DFT results

## gaseous MnO2F⁺, quartet, rearranged, cation of: fluorodioxomanganese
ωB97X-D3(BJ) results
shortest Mn-O distance: 2.204 Å
Mn-F distance: 1.735 Å

## gaseous Mn(OAc)⁻, sextet, anion of: (acetato)manganese
ωB97X-D3(BJ) results
shortest Mn-O distance (center to ligand): 2.405 Å
longest Mn-O distance (center to ligand): 2.420 Å
O-Mn-O angle: 55 degrees